DFT results

Formula, System, Method, Remark, Result
unsupported 8-cation-layer HfO2 (011) slab cleaved from the monoclinic P21/c phase, "1×2 cell, bare", r2SCAN+rVV10, not checked against measurements, mean bond length of O bound to 2 cations (at the surface) 1.97 Å; mean Bader charge of O bound to 2 cations (at the surface) -1.22 e; mean bond length of O bound to 3 cations (at the surface) 2.11 Å; mean Bader charge of O bound to 3 cations (at the surface) -1.32 e
isolated slab with 4 metal-atom layers built from bulk ferroelectric Pca21 ZrO2 in the (111) orientation, "polar axis c, with 1 × (OH⁻ added on the positive face and H⁺ added on the negative face) per 46 Å² cell", r2SCAN+rVV10, not checked against measurements, mean bond length of O bound to 2 cations (at the polarization's positive face) 2.03 Å; mean Bader charge of O bound to 2 cations (at the polarization's positive face) -1.28 e; mean bond length of O bound to 3 cations (at the polarization's positive face) 2.18 Å; mean Bader charge of O bound to 3 cations (at the polarization's positive face) -1.33 e; mean bond length of O bound to 4 cations (at the polarization's positive face) 2.20 Å; mean Bader charge of O bound to 4 cations (at the polarization's positive face) -1.35 e
isolated slab with 2 metal-atom layers built from bulk ferroelectric Pca21 Hf0.5Zr0.5O2 in the (111) orientation, "polar axis c, Hf and Zr in alternate planes, with 1 × (OH⁻ added on the positive face and H⁺ added on the negative face) per 45 Å² cell", r2SCAN+rVV10, not checked against measurements, mean bond length of O bound to 2 cations (at the polarization's positive face) 2.00 Å; mean Bader charge of O bound to 2 cations (at the polarization's positive face) -1.26 e; mean bond length of O bound to 3 cations (at the polarization's positive face) 2.17 Å; mean Bader charge of O bound to 3 cations (at the polarization's positive face) -1.32 e; mean bond length of O bound to 4 cations (at the polarization's positive face) 2.19 Å; mean Bader charge of O bound to 4 cations (at the polarization's positive face) -1.34 e